Within RPBE//rev-vdW-DF2, CH3CH(CH3)OH(ads) → CH3CH(CH2)OH(ads) + H(ads) on Ru(0001) at a PhEt precoverage of 1.3 nm⁻² (1.59 nm² cell, PhEt: ethylbenzene) (remark: the clean surface's cell may differ in width) is found to have an energy of the transition state less that on the clean surface, both relative to the gas of 0.30 eV. the reaction MoCp2Cl2* → Mo(cyclo[CCHCHCHCH])CpCl2* + H* on Mo(110) precovered with 11.4 H per nm² (in-plane cell area 1.75 nm²) was studied in r²SCAN+rVV10//rev-vdW-DF2 (remark: the same calculation in rev-vdW-DF2 missed its lab check on clean surfaces' barriers; it binds differently on the clean surface), where its energy of the transition state less that on the clean surface, both relative to the gas equals 1.28 eV. the reaction Ti(N(CH3)2)2Cl2* → Ti(N(CH3)2)2Cl* + Cl* on Al-terminated Al3Ti(110) precovered with 5.0 C2H5 per nm² (in-plane cell area 1.4 nm²) was studied in RPBE//rev-vdW-DF2 (remark: only an estimate, as no saddle converged; it binds differently on the clean surface), where its energy of the transition state less that on the clean surface, both relative to the gas equals 2.20 eV. Within rev-vdW-DF2, the MoF5* + Si* → MoF4* + SiF* step on Si-terminated tetragonal MoSi2(112) bearing a Si precoverage of 16.9 atoms per nm² (in-plane cell area 1.24 nm²) (remark: this method missed its lab check on clean surfaces' barriers; the layer has a lower arrangement that the search missed; the surface itself rearranges; the layer rearranges into a lower form than its reference; the clean surface was searched harder than the layer) is found to have an energy of the transition state less that on the clean surface, both relative to the gas of 0.96 eV. the reaction HCOOH* → HCO* + OH* on Ir(111) precovered with 2.5 Me-amd per nm² (1.61 nm² cell, Me-amd: N,N'-dimethylacetamidinate) was studied in r²SCAN+rVV10//rev-vdW-DF2 (remark: the same calculation in rev-vdW-DF2 missed its lab check on clean surfaces' barriers; it binds differently on the clean surface; the clean surface's cell may differ in width), where its energy of the transition state less that on the clean surface, both relative to the gas equals -0.09 eV. the dissociation of adsorbed Si2H6 into adsorbed SiH3SiH2 and H on the Br-covered, Si-terminated NbSi2(10-12) surface (6.5 Br nm⁻²) (in-plane cell area 1.53 nm²) was studied in rev-vdW-DF2 (remark: this method missed its lab check on clean surfaces' barriers; the saddle has no imaginary mode on a rigid slab; the surface itself rearranges; DFT didn't follow the whole path; it binds differently on the clean surface), where its energy of the transition state less that on the clean surface, both relative to the gas equals 1.21 eV. the dissociation of adsorbed RuCl4 into adsorbed RuCl3 and Cl on the H-covered, Al-terminated RuAl(100) surface (16.7 H nm⁻²) (in-plane cell area 1.07 nm²) was studied in rev-vdW-DF2 (remark: this method missed its lab check on clean surfaces' barriers; the layer rearranges into a higher form than its reference, and a lower one may exist), where its energy of the transition state less that on the clean surface, both relative to the gas equals -0.05 eV. Within RPBE//rev-vdW-DF2, the dissociation of adsorbed SiH2Cl2 into adsorbed SiHCl2 and H on the Cl-covered, Si-terminated TaSi2(10-12) surface (9.2 Cl nm⁻²) (in-plane cell area 1.53 nm²) (remark: the layer has a lower arrangement that the search missed; the barrier may be too high, as the path starts above the reactants' lowest state; the surface itself rearranges; counts from the reactant's rearranged layer; the top may be too high, as its layer is in a higher form than the reactant's; may include a further rebuilding of the surface; the layer is metastable; it binds differently on the clean surface) is found to have an energy of the transition state less that on the clean surface, both relative to the gas of 3.40 eV.